Within hybrid DFT (HSE06), cubic O2Sn in Pa-3, No. 205 is found to have a net magnetization of 0.00 μB/atom.
Within r2SCAN+U, monoclinic CrFe3O16V4 in P2/m, No. 10 is found to have a net magnetization of 0.08 μB/atom.
Within r2SCAN+rVV10, orthorhombic BLiS3Sr in Pnma, No. 62 is found to have a net magnetization of 0.00 μB/atom.
Within DFT (r2SCAN), rhombohedral F6MgPb in R-3, No. 148 is found to have a net magnetization of 0.00 μB/atom.